DFT results

crystal & space group & method & result \\
\hline
Y4CNSe2 & P2/m & r2SCAN & elastic modulus c11 203 GPa; elastic modulus c12 62.0 GPa; elastic modulus c13 62.6 GPa; elastic modulus c22 204 GPa; elastic modulus c23 63.4 GPa; elastic modulus c33 203 GPa \\
La6C2NF3 & C2/m & r2SCAN & formation energy per atom -1.89 eV/atom \\